Computed values

When V_O–N complex near the a-HfO2/a-InGa3Zn2O8 interface (6.3 Å into the amorphous InGa3Zn2O8 from interface 1) is calculated with DFT-HSE06 (remark: one site in one model; not checked against measurements), the nitrogen binding energy (positive when bound, relative to the free atom) for a charge-conserving reaction at q = +1 is 4.36 eV, the nitrogen binding energy (positive when bound, relative to the free atom) for a charge-conserving reaction at q = 0 is 4.07 eV and the N binding energy with E_F at the conduction band edge of a-InGa3Zn2O8 (free-atom reference, positive = bound) is 5.18 eV.
When V_O–N complex near the a-SiO2/a-InGaZnO4 interface (1.2 Å into the amorphous InGaZnO4 from interface 2) is calculated with DFT-r2SCAN (remark: one site in one model; not checked against measurements), the nitrogen binding energy (positive when bound, relative to the free atom) for a charge-conserving reaction at q = 0 is 3.86 eV and the N binding energy with E_F at the conduction band edge of a-InGaZnO4 (free-atom reference, positive = bound) is 4.88 eV.
When an O vacancy with added N near the interface of amorphous Al2O3 on amorphous InGaZn4O7 (0.7 Å into the amorphous Al2O3 from interface 1) is calculated with DFT-r2SCAN (remark: one site in one model; includes a wider rearrangement of the stack; not checked against measurements), the nitrogen binding energy (positive when bound, relative to the free atom) for a charge-conserving reaction at q = +1 is 3.57 eV and the nitrogen binding energy (positive when bound, relative to the free atom) for a charge-conserving reaction at q = 0 is 5.74 eV.
When a near-interface O vacancy with N incorporated in an amorphous Al2O3/bixbyite In2O3(001) stack (0.0 Å into the bixbyite In2O3 from interface 1) is calculated with DFT-HSE06 (remark: one site in one model; not checked against measurements), the nitrogen binding energy (positive when bound, relative to the free atom) for a charge-conserving reaction at q = 0 is 4.24 eV and the binding energy with respect to free atomic nitrogen for a Fermi level at the conduction-band edge of bixbyite-type In2O3 (positive means favourable) is 4.77 eV.
When V_O–N complex near the a-Al2O3/a-In3GaZn2O8 interface (0.4 Å into the amorphous Al2O3 from interface 2) is calculated with DFT-HSE06 (remark: one site in one model; a nearby site is lower; a lower state of another sort isn't counted; includes a wider rearrangement of the stack; a lower structure may be missing; not checked against measurements), the nitrogen binding energy (positive when bound, relative to the free atom) for a charge-conserving reaction at q = +2 is 3.08 eV, the nitrogen binding energy (positive when bound, relative to the free atom) for E_F at the top of the valence band of amorphous In3GaZn2O8 is 5.97 eV, the energy gain on capture of a free N atom (positive if bound), Fermi level at the centre of the a-In3GaZn2O8 gap is 3.71 eV and the N binding energy with E_F at the conduction band edge of a-In3GaZn2O8 (free-atom reference, positive = bound) is 4.32 eV.
When V_O–N complex near the a-Al2O3/a-InGaZnO4 interface (5.1 Å into the amorphous Al2O3 from interface 1) is calculated with DFT-HSE06 (remark: one site in one model; not checked against measurements), the nitrogen binding energy (positive when bound, relative to the free atom) for a charge-conserving reaction at q = +1 is 4.33 eV and the nitrogen binding energy (positive when bound, relative to the free atom) for a charge-conserving reaction at q = 0 is 6.04 eV.
We ran DFT-HSE06 on V_O–N complex near the a-Al2O3/a-InGa3Zn2O8 interface (0.7 Å into the amorphous Al2O3 from interface 1) (remark: one site in one model; a lower structure may be missing; includes a wider rearrangement of the stack; not checked against measurements) and found that its nitrogen binding energy (positive when bound, relative to the free atom) for a charge-conserving reaction at q = +2 is 1.24 eV and its energy gain on capture of a free N atom (positive if bound), Fermi level at the centre of the a-InGa3Zn2O8 gap is 1.62 eV.
When an O vacancy with added N near the interface of amorphous HfO2 on amorphous InGaZn4O7 (1.0 Å into the amorphous HfO2 from interface 1) is calculated with HISS (remark: one site in one model; not checked against measurements), the nitrogen binding energy (positive when bound, relative to the free atom) for a charge-conserving reaction at q = 0 is 5.29 eV.